First-principles data

SrMn2C2 in I4/mmm, (100) surface, 3.5 Å film | r2SCAN meta-GGA | net spin moment: 0.6 μB/atom
ordered Hf₀.₅Ti₀.₅O₂ in I4₁md, no. 109 | vdW-DF-cx | GH: 97.93 GPa | Hill Young's modulus EH: 256.3 GPa | Hill-averaged Poisson ratio: 0.309 | longitudinal sound velocity vl (polycrystalline): 7.111 km/s | shear sound speed (polycrystalline): 3.741 km/s | ΘD (elastic): 552.0 K
Se₄TeV in C2/m, no. 12 | DFT-LDA | calculated E_gap: 0.0 eV
BeCd₂SeTe₂ (010) surface in Imm2, no. 44, 6.4 Å film | DFT (PBEsol) | surface energy σ: 0.4 J m-2
Ga₃MnY₂ in P6₃/mmc, no. 194 | TM | average DOS within approximately ±0.4 eV of the Fermi level: 0.686 states/eV per atom | near-EF spin polarization: -4.73 % | largest atomic spin magnetic moment: 3.304 μ_B
MgZrNi2 in Amm2, (010) surface, 8.4 Å film | r2SCAN meta-GGA | work function: 3.7 eV
Ag₃La₄Pd in P4/mmm, no. 123 | DFT (PBEsol) | formation enthalpy: -0.3 eV atom⁻¹
Sc6GeS5 in C2/m, B substituting for S (site 3 of 3), 1 in 20 | r²SCAN+rVV10 (remark: doubtful) | substitution energy E_sub: 2.8 eV